DFT results

Nb5CrMn4 (P4/mmm), -1.5% biaxial strain in the (001) plane
functional: r²SCAN
remark: doubtful: the run may have ended in a false, metastable or unconverged electronic or spin state
electronic density of states near the Fermi level (within about 0.2 eV): 0.545 states/eV per atom
largest on-site spin moment: 0.000 μB

Fe2Co (P-3m1), -1.2% biaxial strain in the (0001) plane
functional: r²SCAN
electronic density of states near the Fermi level (within about 0.2 eV): 0.369 states/eV per atom
average electron speed at the Fermi level: 6.325 10⁵ m/s
spin polarisation in the vicinity of the Fermi level: -31.90 %
largest on-site spin moment: 2.836 μB
orbital magnetic moment of the most magnetic element: 0.053 μB
E_strain: 4.525 meV/atom

TiTaSi (P4/nmm), in the ZrTiSi lattice
functional: r2SCAN+rVV10
electronic density of states near the Fermi level (within about 0.2 eV): 0.540 states/eV per atom

PbSn4 (P-3m1)
functional: r2SCAN-L
electronic density of states near the Fermi level (within about 0.2 eV): 0.541 states/eV per atom

CoTaSc2 (Imm2), (010) in-plane biaxial strain of +2%
functional: r2SCAN+rVV10
electronic density of states near the Fermi level (within about 0.2 eV): 0.707 states/eV per atom
average electron speed at the Fermi level: 3.138 10⁵ m/s
E_strain: 10.36 meV/atom
mean biaxial stress (tension positive): 4.538 GPa

RuCo5Cu2 (Immm)
functional: LDA
electronic density of states near the Fermi level (within about 0.2 eV): 1.402 states/eV per atom
spin polarisation in the vicinity of the Fermi level: -43.79 %
largest on-site spin moment: 1.438 μB

PbCo (C2/m)
functional: OFR2
electronic density of states near the Fermi level (within about 0.2 eV): 0.791 states/eV per atom

Cr2Zr2CN3 (Imm2), in the Zr2Mo2CN3 lattice
functional: GGA-PBEsol
electronic density of states near the Fermi level (within about 0.2 eV): 0.505 states/eV per atom
spin polarisation in the vicinity of the Fermi level: -25.22 %
largest on-site spin moment: 0.604 μB

ZrSeTe (P3m1), (0001) in-plane biaxial strain of +2.4%
functional: MGGAC
electronic density of states near the Fermi level (within about 0.2 eV): 0.119 states/eV per atom

CuPtBa2 (P2_1/m)
functional: GGA-PBEsol
electronic density of states near the Fermi level (within about 0.2 eV): 0.621 states/eV per atom
G_VRH: 15.44 GPa
Hill Young's modulus EH: 39.82 GPa
energy per atom referenced to the R3m structure: 21.01 meV/atom
Poisson's ratio from the Hill-averaged bulk and shear moduli: 0.289
longitudinal wave velocity of the polycrystalline aggregate: 2.618 km s⁻¹

BiCaBa (P4/nmm)
functional: mBEEF
electronic density of states near the Fermi level (within about 0.2 eV): 1.488 states/eV per atom

TiRbBr3 (P6_3/mmc)
functional: rev-vdW-DF2
electronic density of states near the Fermi level (within about 0.2 eV): 0.562 states/eV per atom
spin polarisation in the vicinity of the Fermi level: 77.62 %
largest on-site spin moment: 1.046 μB

Pd2LaCaAs2 (P-3m1)
functional: GGA-PBEsol
electronic density of states near the Fermi level (within about 0.2 eV): 0.325 states/eV per atom

Cd3Ag2Au4 (C2/m), (010) in-plane biaxial strain of -2.4%
functional: PBEsol+D3(BJ)
electronic density of states near the Fermi level (within about 0.2 eV): 0.312 states/eV per atom

TiPt2Al4 (R-3m), +1.5% biaxial strain in the (11-20) plane
functional: GGA-PBEsol
electronic density of states near the Fermi level (within about 0.2 eV): 0.568 states/eV per atom
spin polarisation in the vicinity of the Fermi level: 53.38 %
largest on-site spin moment: 0.496 μB
E_strain: 5.377 meV/atom
mean biaxial stress (tension positive): 3.725 GPa

InGa2ZnBa (I-4m2), in the BaZnGa2Al lattice
functional: r²SCAN
electronic density of states near the Fermi level (within about 0.2 eV): 0.269 states/eV per atom

Sc3MgO (Cmcm)
functional: optB88-vdW
electronic density of states near the Fermi level (within about 0.2 eV): 0.812 states/eV per atom

Co2LuAs2 (I4/mmm)
functional: WC
electronic density of states near the Fermi level (within about 0.2 eV): 0.461 states/eV per atom
spin polarisation in the vicinity of the Fermi level: -10.66 %
largest on-site spin moment: 0.668 μB
MCA energy (positive for easy-axis anisotropy): 0.105 meV/atom
K_MCA (> 0 for an easy axis): 1.123 MJ/m³
orbital magnetic moment of the most magnetic element: 0.053 μB

dichromium carbide (Pnnm)
functional: GGA-PBEsol
electronic density of states near the Fermi level (within about 0.2 eV): 0.867 states/eV per atom

IrW (Cmmm)
functional: HSE06
electronic density of states near the Fermi level (within about 0.2 eV): 0.537 states/eV per atom
average electron speed at the Fermi level: 4.836 10⁵ m/s

Au2PtSc (P4/mmm), in the ScPtPd2 lattice
functional: GGA-PBEsol
electronic density of states near the Fermi level (within about 0.2 eV): 0.833 states/eV per atom
average electron speed at the Fermi level: 2.801 10⁵ m/s

Bi2SnO6 (P-31m), at a pressure of 7.5 GPa
functional: GGA-PBEsol
electronic density of states near the Fermi level (within about 0.2 eV): 0.330 states/eV per atom

Zn5Pd4Pt (P4/mmm)
functional: r²SCAN
electronic density of states near the Fermi level (within about 0.2 eV): 0.308 states/eV per atom

CsCl-type CuSc
functional: r²SCAN
electronic density of states near the Fermi level (within about 0.2 eV): 0.634 states/eV per atom
average electron speed at the Fermi level: 5.409 10⁵ m/s
G_VRH: 42.77 GPa
Hill Young's modulus EH: 111.5 GPa
c11: 139.1 GPa
c12: 72.61 GPa